DFT results

Within DFT (PBE), CrNi₂Pb₃ (I4₁/amd) is found to have an average volume per atom of 21 Å^3/atom. Within DFT (PBE), SrPbZr2O6 (Pmm2) is found to have a formation energy from the elements of -2.9 eV atom⁻¹.